Calculated properties

## V$_{2}$Ru$_{3}$Pt [No. 141]
DFT (r2SCAN) results
Bader partial charge averaged over V sites: 1.14 e
Bader partial charge averaged over Ru sites: -0.44 e
Bader partial charge averaged over Pt sites: -0.96 e

## Y$_{2}$GaSi$_{2}$ [No. 127]
DFT (r2SCAN) results
Bader partial charge averaged over Y sites: 1.56 e
Bader partial charge averaged over Ga sites: -0.49 e
Bader partial charge averaged over Si sites: -1.32 e

## Sc$_{5}$Mg$_{4}$Ti [No. 123]
DFT (r2SCAN) results
Bader partial charge averaged over Sc sites: 0.82 e
Bader partial charge averaged over Mg sites: -0.59 e
Bader partial charge averaged over Ti sites: -1.78 e

## erbium titanate pyrochlore
DFT (r2SCAN) results
Bader partial charge averaged over Er sites: 2.24 e
Bader partial charge averaged over Ti sites: 2.39 e
Bader partial charge averaged over O sites: -1.32 e

## Pd$_{2}$Pt$_{5}$Cu$_{2}$ [No. 12]
DFT (r2SCAN) results
Bader partial charge averaged over Pd sites: 0.04 e
Bader partial charge averaged over Pt sites: -0.18 e
Bader partial charge averaged over Cu sites: 0.40 e

## MgZnNI [Pnma]
DFT (r2SCAN) results
Bader partial charge averaged over Mg sites: 1.69 e
Bader partial charge averaged over Zn sites: 0.96 e
Bader partial charge averaged over N sites: -1.84 e
Bader partial charge averaged over I sites: -0.82 e

## Ca$_{5}$Y [No. 123]
DFT (r2SCAN) results
Bader partial charge averaged over Ca sites: 0.37 e
Bader partial charge averaged over Y sites: -1.83 e

## V$_{2}$CoPt$_{3}$ [No. 65]
DFT (r2SCAN) results
Bader partial charge averaged over V sites: 1.22 e
Bader partial charge averaged over Co sites: 0.30 e
Bader partial charge averaged over Pt sites: -0.91 e

## Ni$_{15}$GeSi$_{4}$ [No. 123]
DFT (r2SCAN) results
Bader partial charge averaged over Ni sites: -0.14 e
Bader partial charge averaged over Ge sites: 0.23 e
Bader partial charge averaged over Si sites: 0.46 e

## HfNiPd [No. 107]
DFT (r2SCAN) results
Bader partial charge averaged over Hf sites: 1.64 e
Bader partial charge averaged over Ni sites: -0.66 e
Bader partial charge averaged over Pd sites: -0.97 e

## Mg14NiMnO16 [P4/mmm]
r²SCAN+U results
Bader partial charge averaged over Mg sites: 1.74 e
Bader partial charge averaged over Ni sites: 1.24 e
Bader partial charge averaged over Mn sites: 1.46 e
Bader partial charge averaged over O sites: -1.70 e

## SrCa$_{4}$Pt$_{2}$ [No. 11]
DFT (r2SCAN) results
Bader partial charge averaged over Sr sites: 1.16 e
Bader partial charge averaged over Ca sites: 1.09 e
Bader partial charge averaged over Pt sites: -2.76 e

## Sr$_{5}$Al$_{2}$Sb$_{6}$ [No. 55]
r²SCAN+rVV10 results
Bader partial charge averaged over Sr sites: 1.40 e
Bader partial charge averaged over Al sites: 1.50 e
Bader partial charge averaged over Sb sites: -1.67 e

## TiNb$_{5}$Rh$_{6}$ [No. 71]
DFT (r2SCAN) results
Bader partial charge averaged over Ti sites: 1.51 e
Bader partial charge averaged over Nb sites: 1.06 e
Bader partial charge averaged over Rh sites: -1.13 e

## C$_{5}$H$_{14}$AsF$_{3}$O$_{2}$P$_{2}$ [No. 2]
r²SCAN+rVV10 results
Bader partial charge averaged over C sites: -0.90 e
Bader partial charge averaged over H sites: 0.09 e
Bader partial charge averaged over As sites: 2.05 e
Bader partial charge averaged over P sites: 3.21 e
Bader partial charge averaged over O sites: -1.51 e
Bader partial charge averaged over F sites: -0.72 e

## Sr$_{2}$NpHfS$_{6}$ [No. 14]
DFT (r2SCAN) results
Bader partial charge averaged over Sr sites: 1.57 e
Bader partial charge averaged over Np sites: 2.04 e
Bader partial charge averaged over Hf sites: 2.28 e
Bader partial charge averaged over S sites: -1.24 e

## Ni2VTeSe2 [P21/m]
r²SCAN+rVV10 results
Bader partial charge averaged over Ni sites: 0.05 e
Bader partial charge averaged over V sites: 1.27 e
Bader partial charge averaged over Te sites: -0.14 e
Bader partial charge averaged over Se sites: -0.61 e

## CaRh2Sn4 [Pnma]
DFT (r2SCAN) results
Bader partial charge averaged over Ca sites: 1.35 e
Bader partial charge averaged over Rh sites: -1.07 e
Bader partial charge averaged over Sn sites: 0.20 e

## V$_{12}$Au$_{3}$Al [No. 47]
DFT (r2SCAN) results
Bader partial charge averaged over V sites: 0.54 e
Bader partial charge averaged over Au sites: -2.03 e
Bader partial charge averaged over Al sites: -0.36 e

## Li$_{13}$In$_{3}$ [No. 227]
DFT (r2SCAN) results
Bader partial charge averaged over Li sites: 0.84 e
Bader partial charge averaged over In sites: -3.63 e

## Zn$_{3}$(PO$_{4}$)$_{2}$ (zinc phosphate) [No. 14]
DFT (r2SCAN) results
Bader partial charge averaged over Zn sites: 1.43 e
Bader partial charge averaged over P sites: 3.87 e
Bader partial charge averaged over O sites: -1.51 e

## BaY$_{2}$O$_{4}$ (barium yttrium oxide) [No. 63]
DFT (r2SCAN) results
Bader partial charge averaged over Ba sites: 1.52 e
Bader partial charge averaged over Y sites: 2.18 e
Bader partial charge averaged over O sites: -1.47 e

## UPb₂Cs₂Se₆ [C2/m, #12]
r²SCAN+rVV10 results
Bader partial charge averaged over Cs sites: 0.80 e
Bader partial charge averaged over Pb sites: 0.97 e
Bader partial charge averaged over U sites: 1.99 e
Bader partial charge averaged over Se sites: -0.92 e

## Hf$_{3}$ZrRh$_{4}$ [No. 166]
DFT (r2SCAN) results
Bader partial charge averaged over Hf sites: 1.62 e
Bader partial charge averaged over Zr sites: 1.51 e
Bader partial charge averaged over Rh sites: -1.59 e

## BaRhPd$_{2}$Ga$_{4}$ [No. 166]
DFT (r2SCAN) results
Bader partial charge averaged over Ba sites: 1.20 e
Bader partial charge averaged over Rh sites: -0.66 e
Bader partial charge averaged over Pd sites: -0.77 e
Bader partial charge averaged over Ga sites: 0.25 e

## AlTaO$_{4}$ (aluminum tantalate) [No. 14]
DFT (r2SCAN) results
Bader partial charge averaged over Al sites: 2.60 e
Bader partial charge averaged over Ta sites: 3.08 e
Bader partial charge averaged over O sites: -1.42 e

## CoV$_{4}$S$_{8}$ [No. 194]
DFT (r2SCAN) results
Bader partial charge averaged over Co sites: 0.93 e
Bader partial charge averaged over V sites: 1.46 e
Bader partial charge averaged over S sites: -0.85 e

## Mg3PdAu2Ga3 [P-62m]
DFT (r2SCAN) results
Bader partial charge averaged over Mg sites: 1.61 e
Bader partial charge averaged over Pd sites: -1.28 e
Bader partial charge averaged over Au sites: -1.76 e
Bader partial charge averaged over Ga sites: -0.02 e

## VFeIrAl [No. 216]
DFT (r2SCAN) results
Bader partial charge averaged over V sites: 1.16 e
Bader partial charge averaged over Fe sites: -0.37 e
Bader partial charge averaged over Ir sites: -2.81 e
Bader partial charge averaged over Al sites: 2.02 e

## Sc$_{2}$Ni$_{2}$Pt [No. 127]
DFT (r2SCAN) results
Bader partial charge averaged over Sc sites: 1.59 e
Bader partial charge averaged over Ni sites: -0.89 e
Bader partial charge averaged over Pt sites: -1.40 e

## BiInS$_{2}$ [No. 166]
r²SCAN+rVV10 results
Bader partial charge averaged over Bi sites: 0.51 e
Bader partial charge averaged over In sites: 1.44 e
Bader partial charge averaged over S sites: -0.98 e

## Na$_{2}$Sc$_{2}$NpS$_{6}$ [No. 12]
DFT (r2SCAN) results
Bader partial charge averaged over Na sites: 0.87 e
Bader partial charge averaged over Sc sites: 1.88 e
Bader partial charge averaged over Np sites: 2.04 e
Bader partial charge averaged over S sites: -1.26 e